Calculated properties

Interstitial Ti (Ti_i) in diamond cubic silicon [Fd-3m, no. 227] (charge +2, spin 1, about C3v symmetry, nucleus: Si with 4 Si at 2.34 to 2.36 Å, 4.82 Å from the atom with the most spin, mean of 3 alike) was studied in HSE (remark: the isotropic part lacks core polarization), where its smallest-magnitude principal value of the ²⁹Si hyperfine tensor equals -10.9 MHz, its ²⁹Si hyperfine parameter A_2 (principal values ordered by magnitude) equals -11.1 MHz and its ²⁹Si principal hyperfine coupling constant of largest magnitude equals -13.2 MHz.